Compound	Symmetry	Theory	Result
Sc4GeN2S	P-6m2	r2SCAN	plasma energy 3.50 eV; RMS Fermi velocity 4.89 ×10⁵ m/s; electrical resistivity times electron MFP 20.2 ×10⁻¹⁶ Ω m²; ω$_p$,min 0.75 eV; maximum plasma frequency 4.25 eV; best-axis ρλ 13.7 ×10⁻¹⁶ Ω m²
SrPtP$_2$	Cmcm	r2SCAN	plasma energy 2.21 eV; RMS Fermi velocity 4.24 ×10⁵ m/s; electrical resistivity times electron MFP 48.0 ×10⁻¹⁶ Ω m²; ω$_p$,min 1.75 eV; maximum plasma frequency 2.46 eV; best-axis ρλ 42.8 ×10⁻¹⁶ Ω m²
CaAl$_{11}$	I4$_1$/amd	r2SCAN	plasma energy 5.96 eV; RMS Fermi velocity 7.68 ×10⁵ m/s; electrical resistivity times electron MFP 11.4 ×10⁻¹⁶ Ω m²; ω$_p$,min 5.51 eV; maximum plasma frequency 6.78 eV; best-axis ρλ 9.19 ×10⁻¹⁶ Ω m²
Hf2Ta2Al3	P6/mmm	r2SCAN	plasma energy 3.29 eV; RMS Fermi velocity 3.87 ×10⁵ m/s; electrical resistivity times electron MFP 18.7 ×10⁻¹⁶ Ω m²; ω$_p$,min 2.70 eV; maximum plasma frequency 3.54 eV; best-axis ρλ 16.0 ×10⁻¹⁶ Ω m²
Ti$_4$Cu$_3$Ga$_2$	C2/m	r2SCAN	plasma energy 2.44 eV; RMS Fermi velocity 2.84 ×10⁵ m/s; electrical resistivity times electron MFP 25.2 ×10⁻¹⁶ Ω m²; ω$_p$,min 1.80 eV; maximum plasma frequency 3.07 eV; best-axis ρλ 15.5 ×10⁻¹⁶ Ω m²
Ag2Cl6F	C2/c	r2SCAN+rVV10	plasma energy 0.98 eV; RMS Fermi velocity 1.30 ×10⁵ m/s; electrical resistivity times electron MFP 73.7 ×10⁻¹⁶ Ω m²; ω$_p$,min 0.50 eV; maximum plasma frequency 1.52 eV; best-axis ρλ 33.1 ×10⁻¹⁶ Ω m²
Ca2PuIr2	Immm	r2SCAN	plasma energy 2.80 eV; RMS Fermi velocity 3.88 ×10⁵ m/s; electrical resistivity times electron MFP 27.6 ×10⁻¹⁶ Ω m²; ω$_p$,min 1.33 eV; maximum plasma frequency 3.45 eV; best-axis ρλ 17.5 ×10⁻¹⁶ Ω m²
Ti$_2$FePd$_9$	P4/mmm	r2SCAN	plasma energy 2.35 eV; RMS Fermi velocity 3.43 ×10⁵ m/s; electrical resistivity times electron MFP 35.7 ×10⁻¹⁶ Ω m²; ω$_p$,min 2.30 eV; maximum plasma frequency 2.46 eV; best-axis ρλ 35.6 ×10⁻¹⁶ Ω m²
Ba$_2$Ag$_4$SbAs$_3$	P$\bar{4}$m2	r2SCAN	plasma energy 3.89 eV; RMS Fermi velocity 6.74 ×10⁵ m/s; electrical resistivity times electron MFP 23.5 ×10⁻¹⁶ Ω m²; ω$_p$,min 1.34 eV; maximum plasma frequency 4.67 eV; best-axis ρλ 16.5 ×10⁻¹⁶ Ω m²
La$_6$P$_3$Se$_2$S	C2/m	r2SCAN+rVV10	plasma energy 3.94 eV; RMS Fermi velocity 6.50 ×10⁵ m/s; electrical resistivity times electron MFP 21.5 ×10⁻¹⁶ Ω m²; ω$_p$,min 3.77 eV; maximum plasma frequency 4.07 eV; best-axis ρλ 20.6 ×10⁻¹⁶ Ω m²
MgPd$_5$Te	P4/mmm	r2SCAN	plasma energy 3.35 eV; RMS Fermi velocity 4.83 ×10⁵ m/s; electrical resistivity times electron MFP 25.3 ×10⁻¹⁶ Ω m²; ω$_p$,min 2.96 eV; maximum plasma frequency 4.03 eV; best-axis ρλ 21.7 ×10⁻¹⁶ Ω m²
LaCo$_2$GeB	I4mm	r2SCAN	plasma energy 3.27 eV; RMS Fermi velocity 3.42 ×10⁵ m/s; electrical resistivity times electron MFP 16.5 ×10⁻¹⁶ Ω m²; ω$_p$,min 2.63 eV; maximum plasma frequency 4.26 eV; best-axis ρλ 10.1 ×10⁻¹⁶ Ω m²
Pt2Zn	C2/m	r2SCAN	plasma energy 4.55 eV; RMS Fermi velocity 4.78 ×10⁵ m/s; electrical resistivity times electron MFP 12.5 ×10⁻¹⁶ Ω m²; ω$_p$,min 4.19 eV; maximum plasma frequency 4.74 eV; best-axis ρλ 11.6 ×10⁻¹⁶ Ω m²
La$_4$RhPSe$_2$	P2/m	r2SCAN+rVV10	plasma energy 2.21 eV; RMS Fermi velocity 2.44 ×10⁵ m/s; electrical resistivity times electron MFP 26.8 ×10⁻¹⁶ Ω m²; ω$_p$,min 1.41 eV; maximum plasma frequency 2.86 eV; best-axis ρλ 16.6 ×10⁻¹⁶ Ω m²
YFeSi3	I4mm	r2SCAN	plasma energy 3.67 eV; RMS Fermi velocity 4.63 ×10⁵ m/s; electrical resistivity times electron MFP 17.4 ×10⁻¹⁶ Ω m²; ω$_p$,min 3.32 eV; maximum plasma frequency 4.29 eV; best-axis ρλ 12.6 ×10⁻¹⁶ Ω m²
GdNiSb$_2$	P4/nmm	r2SCAN	plasma energy 3.56 eV; RMS Fermi velocity 4.54 ×10⁵ m/s; electrical resistivity times electron MFP 19.8 ×10⁻¹⁶ Ω m²; ω$_p$,min 2.02 eV; maximum plasma frequency 4.12 eV; best-axis ρλ 15.2 ×10⁻¹⁶ Ω m²
Sc$_3$NiGe$_2$	Pnma	r2SCAN	plasma energy 1.68 eV; RMS Fermi velocity 2.03 ×10⁵ m/s; electrical resistivity times electron MFP 37.9 ×10⁻¹⁶ Ω m²; ω$_p$,min 1.33 eV; maximum plasma frequency 2.18 eV; best-axis ρλ 21.7 ×10⁻¹⁶ Ω m²
La$_2$Rh$_2$Cu	Immm	r2SCAN	plasma energy 3.89 eV; RMS Fermi velocity 4.58 ×10⁵ m/s; electrical resistivity times electron MFP 15.8 ×10⁻¹⁶ Ω m²; ω$_p$,min 3.21 eV; maximum plasma frequency 4.46 eV; best-axis ρλ 12.2 ×10⁻¹⁶ Ω m²
Zr$_4$Al$_3$	P6/mmm	r2SCAN	plasma energy 3.94 eV; RMS Fermi velocity 5.10 ×10⁵ m/s; electrical resistivity times electron MFP 17.3 ×10⁻¹⁶ Ω m²; ω$_p$,min 3.34 eV; maximum plasma frequency 4.92 eV; best-axis ρλ 12.2 ×10⁻¹⁶ Ω m²
BaBi$_3$	Pm$\bar{3}$m	r2SCAN+rVV10	plasma energy 6.28 eV; RMS Fermi velocity 9.93 ×10⁵ m/s; electrical resistivity times electron MFP 13.1 ×10⁻¹⁶ Ω m²
Co$_2$PdTe$_4$	Fd$\bar{3}$m	r2SCAN	plasma energy 2.51 eV; RMS Fermi velocity 3.98 ×10⁵ m/s; electrical resistivity times electron MFP 37.1 ×10⁻¹⁶ Ω m²
V$_5$Fe$_4$P$_4$	I4/m	r2SCAN	plasma energy 2.52 eV; RMS Fermi velocity 2.72 ×10⁵ m/s; electrical resistivity times electron MFP 22.6 ×10⁻¹⁶ Ω m²; ω$_p$,min 2.41 eV; maximum plasma frequency 2.71 eV; best-axis ρλ 18.9 ×10⁻¹⁶ Ω m²
MgAg2In	Fm-3m	r2SCAN	plasma energy 7.83 eV; RMS Fermi velocity 14.8 ×10⁵ m/s; electrical resistivity times electron MFP 12.1 ×10⁻¹⁶ Ω m²
Ca4Pd3Ag	Pmm2	r2SCAN	plasma energy 3.96 eV; RMS Fermi velocity 6.53 ×10⁵ m/s; electrical resistivity times electron MFP 21.9 ×10⁻¹⁶ Ω m²; ω$_p$,min 3.52 eV; maximum plasma frequency 4.69 eV; best-axis ρλ 17.0 ×10⁻¹⁶ Ω m²